Calculations on rhombohedral ZrSrPI (R3m) with HSE06 yield a mean Fermi velocity of 1.947 10⁵ m/s.

Calculations on monoclinic Bi2PbAgTe4 (P2/m) (P = 2 GPa) with PBEsol yield a density of states within about 0.2 eV of the Fermi level of 0.426 states/eV per atom.

Calculations on tetragonal vanadium monoxide (I-4m2) with r2SCAN (remark: doubtful) yield a lattice constant a of 3.106 Å and a lattice constant c of 4.863 Å.

Calculations on monoclinic HgCu2GeSe3Te (Cm) with PET-MAD-S 1.6 (machine-learned potential) (remark: without LO-TO splitting) yield a highest zone-center phonon of 241 cm-1.

Calculations on CoNi3 (P-6m2) (+0.5% biaxial strain in the (0001) plane) with r2SCAN yield a lattice constant a of 2.473 Å, a lattice constant c of 8.048 Å, a density of 9.159 g/cm³, a mean distance to the nearest neighbour of 2.460 Å, a shortest distance from Ni to its first shell of neighbours of 2.456 Å and a longest distance from Ni to its first shell of neighbours of 2.478 Å.

Calculations on orthorhombic ordered HfS0.5Se1.5 (Fmm2) with rVV10 yield a density of states within about 0.2 eV of the Fermi level of 0.512 states/eV per atom, a shear modulus (Hill average) of 31.48 GPa, a Young's modulus (Hill average) of 83.87 GPa and a Poisson's ratio (Hill average) of 0.332.

Calculations on Cd2HgMg2S4Se (C2) (C2 order with 61% unlike pairs) with r2SCAN yield an energy relative to the Imm2 order of 6.510 meV/atom.

Calculations on tetragonal AuNb (P4/mmm) (+1% isotropic strain within the (001) plane) with HISS yield a calculated band gap of 0.00 eV.

Calculations on cubic Cu4RuTa (F-43m) with PBEsol yield a Poisson's ratio (Hill average) of 0.329, a longitudinal speed of sound in a polycrystal of 5.350 km/s, a transverse speed of sound in a polycrystal of 2.702 km/s and an elastic Debye temperature of 389.7 K.

Calculations on rhombohedral HfAlScMgO6 (R3) with PBEsol (remark: without LO-TO splitting) yield a highest zone-center phonon of 682 cm-1.

Calculations on monoclinic ordered GaP0.5As0.5 (Cm) (+2% isotropic strain within the (010) plane) with PBEsol yield a lowest optical phonon at the zone centre (negative if imaginary) of 65.70 cm⁻¹.

Calculations on monoclinic Ga3Cu2Mg2 (C2/m) with SevenNet-l3i5 (machine-learned potential) yield a lowest optical phonon at the zone centre (negative if imaginary) of 58.88 cm⁻¹.

Calculations on monoclinic Cr2Y2C3 (C2/m) with vdW-DF3-opt1 yield a density of states within about 0.2 eV of the Fermi level of 0.662 states/eV per atom.

With PET-MAD-S 1.6 (machine-learned potential), we obtain for trigonal TiTa2SiC4 (P3m1) a shear modulus (Hill average) of 83.98 GPa, a Young's modulus (Hill average) of 220.6 GPa, an elastic constant C11 of 316.9 GPa, an elastic constant C12 of 113.0 GPa, an elastic constant C13 of 163.6 GPa and an elastic constant C33 of 261.1 GPa.

With LDA, we obtain for Ruddlesden-Popper Zn2K3F7 a calculated band gap of 4.49 eV.

Calculations on tetragonal In2Ti6N (P4/mmm) with PBEsol yield a density of states within about 0.2 eV of the Fermi level of 1.211 states/eV per atom.

With PBEsol, we obtain for tetragonal YSb2O4Cl (P4/mmm) a volume of 15.2 Å³/atom.

Calculations on monoclinic Cu6Ni (C2/m) (ε_[010] = +1.5%, uniaxial) with r2SCAN yield a volume of 11.3 Å³/atom.

Calculations on rhombohedral As2SSe2 (R-3m) (ε_[11-20] = +1.2%, uniaxial) with PET-OMat-S+D3(BJ) (machine-learned potential) yield an energy relative to the unstrained cell of 0.783 meV/atom and a uniaxial stress, positive in tension of 0.972 GPa.

Calculations on 1T-titanium diselenide (uniaxial [11-20] strain of +1.5%, laterally clamped) with r²SCAN+D3(BJ) yield a mean distance to the nearest neighbour of 2.545 Å, a shortest distance from Se to its first shell of neighbours of 2.545 Å and a longest distance from Se to its first shell of neighbours of 2.557 Å.

Calculations on γ-molybdenum monocarbide (P-6m2) (+0.75% isotropic strain within the (0001) plane) with PBEsol yield a density of states within about 0.2 eV of the Fermi level of 0.215 states/eV per atom, a mean Fermi velocity of 5.671 10⁵ m/s, an energy relative to the unstrained cell of 2.861 meV/atom and a mean in-plane stress, positive in tension of 5.821 GPa.

Calculations on AgLiMnAsTe4 (I-4) with BEEF-vdW yield a magnetic moment of 0.50 μB/atom.

With SCAN, we obtain for tetragonal In2Ir2Rh4BC (I4/mmm) (remark: doubtful: it includes the strain energy of another functional's geometry) a formation energy of -0.17 eV/atom.

Calculations on trigonal Al2NbZr3C2 (P3m1) (+2% isotropic strain within the (0001) plane) with BEEF-vdW yield a calculated band gap of 0.00 eV.